First-principles data

In the lab, TlBr (Pm-3m) shows a C44 of 7.56 GPa (cubic, single crystal, 293 K). When B2 TlBr is calculated with optB88-vdW, the elastic constant C33 is 41.9 GPa, the elastic constant C44 is 9.3 GPa and the elastic constant C66 is 9.3 GPa.